DFT results

Calculations on monoclinic Pb4Na2Rb2SbAs3 in Cm, #8 (biaxial ε∥ = -1%, (001) plane) with SevenNet-l3i5 (machine-learned potential) yield an atomic volume of 34.6 Å3/atom.
With PBEsol, we obtain for orthorhombic intermetallic NpPt in Cmcm, #63 (biaxial ε∥ = +1%, (001) plane) a density of states within about 0.2 eV of the Fermi energy of 3.853 states/eV per atom, an average Fermi velocity of 1.009 10⁵ m/s, a spin polarization around the Fermi energy of 84.46 %, a maximum atom-resolved spin moment of 3.375 Bohr magnetons and a mean biaxial stress (tension positive) of 0.954 GPa.
Calculations on trigonal intermetallic Co9AuSn2 in P-3m1, #164 with r²SCAN yield a density of states within about 0.4 eV of the Fermi energy of 0.792 states/eV per atom, a spin polarization around the Fermi energy of -60.11 % and a maximum atom-resolved spin moment of 2.107 Bohr magnetons.
With r²SCAN+rVV10, we obtain for monoclinic PdMnSeS3 in Cm, #8 (under uniaxial strain of -0.8% in the [010] direction) a maximum atom-resolved spin moment of 3.164 Bohr magnetons, a strain energy of 0.397 meV per atom and a stress along the uniaxial loading direction (positive for tension) of -0.877 GPa.
Calculations on Cr5Mo4Fe in P4/mmm with MS-PBEl (remark: doubtful: it includes the strain energy of another functional's geometry) yield an E_form of 0.17 eV/atom.
With OFR2, we obtain for monoclinic InSb2Se4 in Cm, #8 (ordered R3m structure) (remark: doubtful: it includes the strain energy of another functional's geometry) an energy measured from that of the C2/m ordering with an unlike-pair fraction of 40% of 16.03 meV per atom.
With PBEsol, we obtain for NiAl2 in Fm-3m (on the lattice of PdAl2) (remark: doubtful: differences from other cells or methods may come from unequal k-meshes, smearings or other settings) a Voigt–Reuss–Hill shear modulus of 41.34 GPa, an E_VRH of 102.2 GPa, an elastic constant C11 of 119.4 GPa, an elastic constant C12 of 37.22 GPa and an elastic constant C44 of 41.49 GPa.
With r²SCAN+rVV10, we obtain for Ti3TaMn4 in Fmmm a density of states within about 0.4 eV of the Fermi energy of 1.071 states/eV per atom and an energy relative to the ordered Pmmm structure of -4.326 meV per atom.
With TASK, we obtain for In3Ga2P2Sb3 in C2 a calculated band gap Eg of 0.93 eV.
Calculations on Na3CrI6 in P-31c with PBEsol yield a magnetic moment of 0.30 μB per atom.
Calculations on monoclinic Lu2TaNbO8 (lutetium tantalum niobium oxide) in P2, #3 (with the lattice vectors of Gd2TaNbO8) with HSE06 yield a calculated band gap Eg of 5.20 eV.
In experiments on NiF2 (P42/mnm), the ordered moment is 2 μB (rutile, for Ni). Calculations on rutile-type NiF2 with BLYP yield a maximum atom-resolved spin moment of 1.609 Bohr magnetons.